Q: What does HSE06 give for Ca3Fe6Sn2O16 (space group Pm)?
A: The calculated Eg (direct) is 2.50 eV and the calculated SOC-corrected band gap is 2.50 eV.

Q: What does HSE06 give for Ba7BrClF12 (space group P-6)?
A: The calculated Eg (direct) is 7.01 eV and the calculated SOC-corrected band gap is 6.91 eV.

Q: What does HSE06 give for Ac2UNpN6 (space group Fm-3m)?
A: The calculated Eg (direct) is 1.66 eV.

Task: estimate the HSE06 result for Li7Sr2CuN4 (space group Imm2).
Answer: calculated Eg (direct) 1.56 eV and calculated SOC-corrected band gap 1.39 eV